Calculated properties

- AlAs (aluminum arsenide), Si interstitial: HSE06 hybrid DFT (remark: the guest may have taken a host atom's site) distance from the Si atom to its nearest neighbour, As (charge +4) 2.37 Å, distance from the Si atom to its nearest neighbour, As (charge -2) 2.29 Å
- In3AlAs4 in P-43m, Si on In's site, an ordered alloy: HSE06 hybrid DFT distance from the Si atom to its nearest neighbour, As (charge +1) 2.40 Å, displacement of the Si atom from the lattice site (charge +1) 0.01 Å